HSE06 ΔSCF on r²SCAN+rVV10 geometries run on α-cristobalite SiO2(101) with 4.9 single silanols per nm², C atom (in C5H5O3Ru; bonded to H, O and 2 C; one of 2 alike) of the adsorbed product of the step O-Ru(C5H5)* + O3 → O-Ru(C5H5O3)* (earlier: RuCp2 binds at O-H and loses Cp as CpH), coverage 0.61 per nm² (remark: its lab check passed, but had no case like this; the product may have lower forms) finished: C 1s binding energy (referenced to the vacuum level of the adsorbate-free surface, calibrated to one measured line) = 292.21 eV